DFT results

bare MgO (100) substrate, surface Mg atom (bonded to 5 O, and to O of the adsorbate; level with the adsorbate-free surface's top heavy atom; one of 2 alike) beside intact adsorbed H2O2, adsorption density 0.71 nm⁻² / r²SCAN on r²SCAN+rVV10 geometries / Bader charge of Mg (ground state) 1.68 e / Bader charge of Mg (with the core hole, counting its charge) 2.27 e